We ran DFT-PBEsol on a neutral selenium monovacancy (next to 2 Cu and 2 Pd) in orthorhombic Cu2PdSe4 in Imma, no. 74 (cell size N_atoms = 28) and found that its D(E) averaged from about 0.4 eV below to about 0.4 eV above E_F is 0.600 states/eV per atom.
When the (100) surface of LaMnRuP2 in I-4m2 (6.0 Å film) is calculated with DFT-HSE06, the calculated VBM–CBM gap is 0.00 eV.
We ran DFT-HSE06 on Si substituting for C (site 2 of 2) in W4C3 in I4/mmm (1 in 15) and found that its ΔE_sub is 3.48 eV.
We ran rSCAN on the (1 0 0) orthorhombic Sb2OS2 surface in Cmc2_1, no. 36 (7.7-Å-thick slab) (remark: doubtful: the cells may differ in a second way, such as a distortion that only some of them made, so their differences needn't come from the stated change) and found that its ionization energy is 5.45 eV.
We ran DFT-PBEsol on neutral interstitial tin in orthorhombic Sn2Rh2Cu in Pmma, no. 51 (cell size N_atoms = 30) and found that its D(E) averaged from about 0.4 eV below to about 0.4 eV above E_F is 0.445 states/eV per atom.
When indium on the germanium site (3-fold site) in triclinic Ge2SbSe3 in P-1, no. 2 (substitution level 1/12) is calculated with rVV10, the D(E) averaged from about 0.4 eV below to about 0.4 eV above E_F is 0.254 states/eV per atom.
When phosphorus on the carbon site in hexagonal Si3C in P-6m2, no. 187 (substitution level 1/8) is calculated with DFT-PBEsol, the D(E) averaged from about 0.4 eV below to about 0.4 eV above E_F is 0.167 states/eV per atom.
When Si substituting for Ga in Nb2GaC MAX phase in P63/mmc (1 in 8) is calculated with HSE12, the D(E) averaged from about 0.4 eV below to about 0.4 eV above E_F is 0.287 states/eV per atom.
We ran DFT (LDA) on orthorhombic CuNpRbS3 in Cmcm, no. 63 and found that its magnetic moment per atom is 0.50 μB/atom.
We ran vdW-DF-cx on a neutral bismuth monovacancy (site 1 of 3) in tetragonal Bi4AgRhLa2 in P-4m2, no. 115 (relative to the pure elements, supercell of 32 atoms) (remark: doubtful: it includes the strain energy of another functional's geometry) and found that its formation enthalpy is 1.45 eV.
When rhombohedral Ga2RuCa in R-3m, no. 166 is calculated with r2SCAN+rVV10, the D(E) averaged from about 0.4 eV below to about 0.4 eV above E_F is 0.454 states/eV per atom.
We ran DFT (LDA) on the (10-11) AlB2-type YB2 surface (11.4-Å-thick slab) and found that its electron work function is 3.49 eV.
We ran DFT-HSE06 on the (0 1 0) monoclinic KCl2 surface in C2/m, no. 12 (10.8-Å-thick slab) and found that its average nearest-neighbor distance is 2.612 Å, its vertical distance between the film's topmost and bottommost nuclei is 8.753 Å and its closest atom–atom distance is 2.016 Å.
When the (010) surface of YAlN2 in Pna21 (3.5 Å film) is calculated with DFT-HSE06, the ionization energy is 4.12 eV.
When Al substituting for Si (site 5 of 7) in GeSi15 in R3 (1 in 30) is calculated with DFT-HSE06 (remark: doubtful), the D(E) averaged from about 0.4 eV below to about 0.4 eV above E_F is 0.123 states/eV per atom.
In the lab, Nb (bcc, Im-3m) shows a work function of 4.36 eV (single crystal, (111) face). We ran r2SCAN+SOC on the (1 1 1) cubic Nb surface in Fd-3m, no. 227 (11.0-Å-thick slab) and found that its electron work function is 4.22 eV.
When the (0 0 1) orthorhombic RhSb surface in Pnma, no. 62 (15.8-Å-thick slab) is calculated with DFT-r2SCAN, the electron work function is 4.68 eV.
When the (001) surface of CoVO4 in C2/m (17.8 Å film) is calculated with DFT-r2SCAN, the average nearest-neighbor distance is 1.759 Å, the vertical distance between the film's topmost and bottommost nuclei is 16.17 Å and the closest atom–atom distance is 1.636 Å.
When monoclinic Mo4ZrHfO16 in Pm, no. 6 is calculated with TM (remark: doubtful: it includes the strain energy of another functional's geometry), the enthalpy of formation is -2.34 eV per atom.
When the (1 1 0) cubic OsTaSb surface in F-43m, no. 216 (13.1-Å-thick slab) is calculated with r2SCAN+SOC (remark: doubtful: it includes the strain energy of another functional's geometry), the surface formation energy is 2.14 J/m².
We ran TM on the (1 0 0) orthorhombic Cu2LiKCl4 surface in I222, no. 23 (12.7-Å-thick slab) (remark: doubtful: it includes the strain energy of another functional's geometry) and found that its surface formation energy is 0.42 J/m².
We ran PET-OMat-S (machine-learned potential) on the (10-10) hexagonal PtCaGe surface in P-62m, no. 189 (18.2-Å-thick slab) and found that its surface formation energy is 0.86 J/m².
We ran PBEsol+D3(BJ) on phosphorus on the oxygen site (1-fold site) in orthorhombic SeO2 in P2_12_12_1, no. 19 (substitution level 1/16) and found that its total spin moment per cell is 1 μ_B and its maximum local spin moment is 0.684 μ_B.
We ran DFT-r2SCAN on Pt3Ag2 in I4/mmm and found that its lattice parameter along the a axis is 2.792 Å, its c is 20.47 Å, its calculated density is 16.67 g/cm3, its average nearest-neighbor distance is 2.787 Å and its closest atom–atom distance is 2.784 Å.
We ran EAM (force field) on hexagonal Al3PtTa2 in P6_3/mmc, no. 194 (remark: doubtful: it relaxed to a cell whose proportions differ from the given one's by over 8%; without LO-TO splitting) and found that its highest-frequency Γ mode without LO–TO splitting is 426 cm-1.
We ran DFT-r2SCAN on Au2Cu2SnSb in I4mm and found that its D(E) averaged from about 0.2 eV below to about 0.2 eV above E_F is 0.291 states/eV per atom.
When copper on the iron site (next to 3 Fe and 5 Si) in trigonal Fe2Si in P-3m1, no. 164 (substitution level 1/24) is calculated with DFT-PBEsol, the D(E) averaged from about 0.4 eV below to about 0.4 eV above E_F is 0.684 states/eV per atom, the spin polarization P close to the Fermi level is 16.12 %, the total spin moment per cell is 23.21 μ_B and the maximum local spin moment is 2.557 μ_B.
We ran AM05 on a neutral zirconium monovacancy in tetragonal AlZr4As in P4/mcc, no. 124 (cell size N_atoms = 24) and found that its D(E) averaged from about 0.4 eV below to about 0.4 eV above E_F is 0.881 states/eV per atom.
When a neutral hafnium-on-gold antisite in orthorhombic Au2PdHf in Pmmn, no. 59 (relative to the pure elements, supercell of 32 atoms) is calculated with MACE-MPA-0 (machine-learned potential), the formation enthalpy is 0.69 eV.
When cubic Cu3Ti4O12 in Im-3, no. 204 is calculated with r2SCAN+SOC, the D(E) averaged from about 0.4 eV below to about 0.4 eV above E_F is 0.300 states/eV per atom.
We ran DFT-HSE06 on the (1 0 0) tetragonal PbCa4Te5 surface in I4/mmm, no. 139 (9.0-Å-thick slab) and found that its calculated VBM–CBM gap is 1.90 eV.
We ran DFT-PBEsol on the (1 0 0) tetragonal RhNb2 surface in I4/mcm, no. 140 (9.3-Å-thick slab) and found that its calculated VBM–CBM gap is 0.00 eV.